First-principles data

Q: What does HSE06 give for BaCrMoO₆ (#8)?
A: The largest local magnetic moment (spin contribution) is 1.834 Bohr magnetons.

Task: estimate the PBEsol result for Cu₂Cr₃SbSe₈ (#166) (parallel spins).
Answer: largest local magnetic moment (spin contribution) 2.745 Bohr magnetons, average DOS within approximately ±0.4 eV of the Fermi level 0.388 states/eV per atom and spin polarization ratio near the Fermi energy 38.58 %